Relaxed structures from a DFT study of MoOCl4 adsorbed on bare monoclinic HfO2(-111)

They can include metastable forms and reference structures, such as a clean host or a free molecule. Learned potentials proposed many of the starting structures, and made any amorphous part.

A slab (Cl4Hf36MoO73), relaxed in r2SCAN+rVV10 with the first 36 atoms held:
114
Lattice="11.8704 0 0 -4.9449 11.0328 0 0 0 30" pbc="T T F"
O 7.925 3.174 5
O 2.319 6.852 5
O -3.286 10.529 5
O 10.59 0.415 5.448
O 4.985 4.093 5.448
O -0.62 7.771 5.448
O 4.385 0.5 5.553
O -1.22 4.177 5.553
O 5.045 7.855 5.553
O 8.164 0.628 5.949
Hf 9.442 2.306 5.904
O 2.559 4.306 5.949
Hf 3.837 5.984 5.904
O -3.046 7.983 5.949
Hf -1.768 9.662 5.904
O 1.771 1.988 6.135
O 8.036 5.665 6.135
O 2.431 9.343 6.135
Hf 3.791 2.556 6.16
Hf -1.815 6.234 6.16
Hf 4.451 9.911 6.16
Hf 6.25 0.095 6.445
Hf 0.579 0.316 6.425
Hf 0.645 3.773 6.445
Hf 6.844 3.994 6.425
Hf 6.91 7.45 6.445
Hf 1.239 7.671 6.425
O 5.826 2.099 6.943
O 0.221 5.776 6.943
O 6.486 9.454 6.943
O -0.571 2.208 7.154
O 5.695 5.886 7.154
O 0.089 9.564 7.154
O 8.513 3.061 7.492
O 2.908 6.738 7.492
O -2.697 10.416 7.492
O 3.735 2.907 8.132
O -1.866 6.568 8.127
O 4.397 10.245 8.131
O 6.637 0.185 8.497
O 1.039 3.859 8.502
O 7.296 7.533 8.501
O 0.228 0.267 8.734
O 6.493 3.95 8.739
O 0.884 7.616 8.731
Hf -0.114 5.695 9.03
Hf 6.148 9.384 9.032
Hf 5.471 2.039 9.059
O 4.209 0.43 9.178
O -1.39 4.106 9.189
O 4.876 7.786 9.205
Hf -0.274 2.249 9.279
Hf 5.962 5.929 9.304
Hf 0.379 9.606 9.264
Hf 8.546 3.501 9.468
Hf 2.928 7.222 9.489
Hf -2.671 10.9 9.502
O 9.652 1.665 9.562
O 4.038 5.362 9.595
O -1.564 9.03 9.566
Hf 8.367 0.08 9.741
Hf -2.824 7.46 9.719
Hf 2.794 3.739 9.777
O 8.047 5.5 10.023
O 2.416 9.2 10.025
O 1.759 1.839 10.054
O 7.235 1.919 10.275
O 1.623 5.602 10.283
O -3.993 9.273 10.273
O -1.091 6.561 10.634
O 5.177 10.235 10.649
O 4.492 2.864 10.655
O -0.257 2.738 11.289
O 6.04 6.411 11.345
O 0.393 10.101 11.265
O 8.857 3.575 11.601
O 3.237 7.296 11.614
O -2.393 10.902 11.607
O 8.019 0.017 11.819
O -3.189 7.346 11.803
O 2.423 3.677 11.877
Hf 7.788 5.364 12.132
Hf 1.42 1.768 12.344
Hf 7.595 2.01 12.348
Hf 1.984 5.692 12.316
Hf 2.044 9.174 12.326
Hf -3.612 9.337 12.331
O 6.475 3.818 12.409
O 0.216 0.086 12.619
Hf -1.137 6.923 12.602
O 0.875 7.483 12.57
Hf 5.13 10.591 12.614
Hf 4.459 3.244 12.742
O 5.707 1.475 12.821
Hf -1.166 3.463 12.902
O 0.096 5.165 12.885
Hf 4.945 7.197 12.885
O 6.378 8.755 12.91
Hf -0.542 10.85 12.865
O 3.869 5.363 13.115
O 9.514 1.569 13.166
O -1.745 8.94 13.206
O 3.256 1.63 13.3
O -2.34 5.386 13.254
O 3.916 9.065 13.275
O 0.337 2.576 13.779
O 0.971 9.957 13.761
O 6.639 6.002 13.854
Cl 4.929 3.585 15.23
Cl 8.101 3.581 15.297
Mo 6.818 5.533 15.623
Cl 4.925 7.163 15.577
O 8.129 6.474 16.027
Cl 6.084 5.228 17.761
